| crystal | symmetry | case | functional | result |
|---|---|---|---|---|
| Mg3HgSe4 | P-43m | - | phonons at Γ and the response to a field (r²SCAN+rVV10) | static dielectric constant εs (AMSET input) 9.2; effective PO phonon energy ħω_PO 21 meV |
| M-fergusonite NbO4Pr | - | - | HSE | average volume per atom 13.6 Å³/atom |
| AsIMgZn | #164 | temperature: 900, bands: hse06, carriers: holes, doping: 19 | AMSET without the carriers' screening of phonons (r²SCAN's bands fitted to HSE06's, with spin-orbit coupling) | AMSET hole drift mobility at T = 900 K 8 cm2/V·s; AMSET-calculated p-type mobility at 900 K along the axis with the second-highest mobility 12 cm2/V·s; POP share of the total hole scattering rate at 900 K (pure crystal) 94 %; hole POP scattering rate at 900 K (undoped crystal) 293.7 per ps; hole drift mobility μ computed using AMSET at a carrier density of 10¹⁹ cm⁻³ and 900 K 7 cm2/V·s; AMSET electrical conductivity at 900 K for a hole concentration of 10¹⁹ cm⁻³ 11 S/cm |
| NbMoO4 | P2/c | - | r²SCAN+U with independent particles and r²SCAN+U's gap | difference in optical absorption threshold between polarizations 0.26 eV; high-frequency dielectric constant ε∞ in the independent-particle approximation 6.17; abs. coeff. (589 nm) 0.00 per μm; theoretical maximum solar cell efficiency for a film 30 nm thick 5.6 % |